crystal; symmetry; system; theory; remark; result
Zn3CoN; P4/mmm; -; DFT (LDA); -; magnetic moment 0.1 μB/atom
ZrAgInAl; Pmmm; lattice parameters set to ZrZnInAl values; DFT (PBEsol); -; "density of states N(E) averaged over approximately EF ± 0.2 eV 0.375 states/eV per atom; mean Fermi velocity ⟨vF⟩ 5.825 10⁵ m/s; direction-averaged Drude plasma frequency 4.686 eV; direction-averaged ρλ 16.01 10⁻¹⁶ Ω m²"
Y4AgZn; P4/mmm; -; MACE-MPA-0 (machine-learned potential); -; average volume per atom 27 A^3/atom
Au2Cu2InSn; I4mm; -; hybrid DFT (HSE06); without LO-TO splitting; maximum zone-center phonon frequency (no LO-TO splitting) 171 cm^-1
NaK2I3; P-3m1; -; vdW-DF; -; calculated band gap Eg 3.8 eV
InSnSb; P3m1; -; DFT (r2SCAN); -; average volume per atom 29 A^3/atom
Ta2NbAsP2; Amm2; uniaxial strain ∥ [001]: -2%; TM; -; average volume per atom 16 A^3/atom
GaAlNAs; Pmn21; -; PBEsol+D4; -; average volume per atom 16 A^3/atom
SrAg2GeP; I4mm; -; DFT (r2SCAN); -; formation energy from the elements -0.5 eV atom⁻¹
ordered In0.8Ga0.2As0.6Sb0.4; R3m; under 6 GPa; PET-OMat-S (machine-learned potential); -; minimum optical phonon frequency ω_min at the Γ point (imaginary modes negative) 19.56 cm^-1
Co4Rh; I4/m; under biaxial strain of +2% in the (001) plane; SevenNet-l3i5 (machine-learned potential); without LO-TO splitting; maximum zone-center phonon frequency (no LO-TO splitting) 254 cm^-1
CuAg3Si2Se6; P1; -; PET-MAD-S 1.6 (machine-learned potential); without LO-TO splitting; maximum zone-center phonon frequency (no LO-TO splitting) 452 cm^-1